DFT results

IrVO4 in P-421m by hybrid DFT (HSE06) => calculated band gap 0.00 eV
Tl3PS4 in P-1 by hybrid DFT (HSE06) => calculated band gap 2.69 eV [measured: Tl3PS4 (Pnma): band gap = 2.0 eV (from S K emission and absorption edges, error 0.2 eV, X-ray emission and absorption)]
RhSn4 in I4/mmm by DFT (PBE) => calculated band gap 0.00 eV
CrRhPt2 in P4/mmm by DFT (r2SCAN) => calculated band gap 0.00 eV
PaOBr3 in C2/m by hybrid DFT (HSE06) => calculated band gap 3.13 eV
CsHg2Cl5 in C2/m by an optimally tuned hybrid with spin-orbit coupling => calculated band gap 5.02 eV
KZnAs in P-6m2 by hybrid DFT (HSE06) => calculated band gap 1.13 eV
BaMgAsH in P3m1 by hybrid DFT (HSE06) => calculated band gap 2.46 eV
NaV2HSe2 in C2/m by hybrid DFT (HSE06) => calculated band gap 1.50 eV
KSnI3 in R-3 by DFT (r2SCAN) => calculated band gap 2.95 eV
Ti2VFe4Al in R-3m by hybrid DFT (HSE06) => calculated band gap 0.47 eV
Pb3HgBr6 in P21/m by hybrid DFT (HSE06) => calculated band gap 2.36 eV
NaSrSb in Pnma by DFT (r2SCAN) => calculated band gap 1.55 eV
Ba3CaAs3 in R3c, spin-restricted by HSEsol => calculated band gap 0.00 eV
BiCd2I7 in P-1 by hybrid DFT (HSE06) => calculated band gap 3.08 eV
Ba3MgNb2O9 in P-3m1 by DFT (PBE) => calculated band gap 2.85 eV
Ru2TiGe in Fm-3m by DFT (PBE) => calculated band gap 0.00 eV
Na4VO4F in P21 by DFT (r2SCAN) => calculated band gap 4.53 eV
KHS in P21/m by DFT (r2SCAN) => calculated band gap 3.88 eV
LuBr3 in R-3c by hybrid DFT (HSE06) => calculated band gap 4.92 eV
LuHfNbO6 in P-1 by hybrid DFT (HSE06) => calculated band gap 4.94 eV
La3Pd4Ge4 in Immm by DFT (r2SCAN) => calculated band gap 0.00 eV [measured: band gap = 0 eV (a metal, no gap)]
AlSi2O5(OH) in P1 by hybrid DFT (HSE06) => calculated band gap 7.02 eV
Bi2OCl2F2 in P-1 by hybrid DFT (HSE06) => calculated band gap 4.60 eV
KNbO2 in P63/mmc by DFT (PBE) => calculated band gap 1.18 eV
LiLuO2 in P2/m by PBE0 => calculated band gap 6.39 eV
CsGaTeS in Immm by hybrid DFT (HSE06) => calculated band gap 2.15 eV
Lu3Au3Sb4 in I-43d by hybrid DFT (HSE06) => calculated band gap 0.97 eV
Tl2YAgTe3 in P21/m by hybrid DFT (HSE06) => calculated band gap 1.22 eV
K2PtBr6 in P21/c by HSEsol => calculated band gap 2.47 eV
Ba2LaBiO6 in R-3 by G0W0 with spin-orbit coupling => calculated band gap 4.20 eV [measured: Ba2LaBiO6 (phase not stated): optical gap = 1.77 eV (powder, diffuse reflectance)]
Hg3O(SO4) in C2 by DFT (r2SCAN) => calculated band gap 2.26 eV